DFT results

Formula	Symmetry	Theory	Remark	Magnetization M [μB per atom]
B2 CsF	-	r2SCAN+rVV10	-	0.00
cubic perovskite RbMgF3	-	r2SCAN+rVV10	-	0.00
Ca2YN2	P-3m1	DFT-r2SCAN	-	0.00
Rb3BaSbTe	P-6m2	r2SCAN+rVV10	-	0.00
La3Sn2Ge3	No. 63	r2SCAN+rVV10	the magnetic order is undecided	0.07
BaBiAuO2	No. 63	DFT-r2SCAN	-	0.00
IrPtP	No. 216	r2SCAN+rVV10	-	0.00
Tm2ZnGa3	No. 156	DFT-r2SCAN	4f moments left out	0.00